According to HSE06 ΔSCF on r2SCAN+rVV10 geometries, a surface Hf atom (bonded to 6 O, and to O of the adsorbate; 1.8 Å below the adsorbate-free surface's top heavy atom) beside intact adsorbed EtCOOH on hydroxylated monoclinic HfO2(-111), with 2.3 terminal OH and 2.3 bridging OH per nm² (coverage 0.76 per nm²) (remark: its lab check passed, but had no case like this; at best metastable, as a reacted form is lower; less sure for a transition metal in a compound) has a Hf 4f7/2 binding energy shift relative to the substrate peak of 0.22 eV.